DFT results

When Sr5Ga6O14 (P21/c) (temp. 300 K) is calculated with r²SCAN, the 100 × F_cubic/F_harmonic at classical thermal displacements is 17, the % of heat-carrying phonon scattering from 4ph processes is 13 and the Wigner coherence term as a percentage of total κL is 39.
When La3Au3Bi4 (I-43d) (temp. 300 K) is calculated with r2SCAN+rVV10, the phonon frequency below which 50% of the heat is carried for a grain size of 100 nm is 30 cm⁻¹ and the phonon frequency below which 90% of the heat is carried for a grain size of 100 nm is 73 cm⁻¹.
When hole transport in W3MoTe2Se6 (P-6m2) is calculated with HSE06 + spin-orbit coupling, the thermopower at 900 K for a doping level of 1e+18 cm⁻³ is 367 uV/K, the thermopower at 900 K for a doping level of 1e+19 cm⁻³ is 466 uV/K, the thermopower at 900 K for a doping level of 1e+20 cm⁻³ is 274 uV/K and the thermopower at 900 K for a doping level of 1e+21 cm⁻³ is 103 uV/K.
When GaMoO4 (I41md) (at 300 K) is calculated with r2SCAN+U, the phonon frequency below which 50% of the heat is carried for a grain size of 100 nm is 115 cm⁻¹ and the phonon frequency below which 90% of the heat is carried for a grain size of 100 nm is 283 cm⁻¹.
We ran r2SCAN+U on FrNiAlF6 (Imma) and found that its single-axis rms displacement u_rms (Fr, 298 K) is 0.134 Å, its single-axis rms displacement u_rms (Ni, 298 K) is 0.077 Å, its single-axis rms displacement u_rms (Al, 298 K) is 0.074 Å and its single-axis rms displacement u_rms (F, 298 K) is 0.109 Å.
When zirconium nitride iodide (ZrNI) (R-3m) (temp. 300 K) is calculated with r2SCAN+rVV10, the lattice contribution to the thermal conductivity along a within one grain of size 100 nm is 9.4 W/(m K), the grain-interior phonon thermal conductivity parallel to b at 100 nm grain size is 9.4 W/(m K) and the c-axis κph within one 100 nm crystallite is 0.50 W/(m K).
When CuCdAlTe3 (Cm) is calculated with r2SCAN+rVV10 and r2SCAN, the wavenumber of the most intense infrared band is 253 cm⁻¹, the maximum IR mode intensity is 292 km/mol, the total IR intensity is 1018 km/mol and the highest longitudinal-optic (LO) polar mode frequency is 341 cm⁻¹.
When aluminum diboride (AlB2) (P6/mmm) (temp. 600 K) is calculated with r²SCAN, the frequency at 50% cumulative lattice thermal conductivity is 388 cm⁻¹ and the frequency at 90% cumulative lattice thermal conductivity is 757 cm⁻¹.
We ran r2SCAN + spin-orbit coupling on YCuSnS3 (P21/m) and found that its intrinsic thermopower at 900 K is -344 uV/K.
We ran r²SCAN on half-Heusler TiPdSn and found that its mean on-site interatomic force constant (IFC) for Ti is 132 N/m, its mean on-site interatomic force constant (IFC) for Pd is 169 N/m and its mean on-site interatomic force constant (IFC) for Sn is 163 N/m.
When NiFe2(PO4)2 (P21/c) (temp. 300 K) is calculated with r2SCAN+U, the a-axis phonon thermal conductivity κph is 5.7 W/(m K), the b-direction phonon thermal conductivity kph is 7.6 W/(m K) and the κ_lat (c axis) is 5.3 W/(m K).
We ran r²SCAN on K2ZnO2 (Ibam) and found that its K a-axis RMS displacement at 298 K is 0.144 Å, its rms vibrational amplitude of K in the b direction at 298 K is 0.129 Å, its √⟨u_c²⟩ of K at 298 K is 0.181 Å, its Zn a-axis RMS displacement at 298 K is 0.119 Å, its rms vibrational amplitude of Zn in the b direction at 298 K is 0.125 Å and its √⟨u_c²⟩ of Zn at 298 K is 0.105 Å.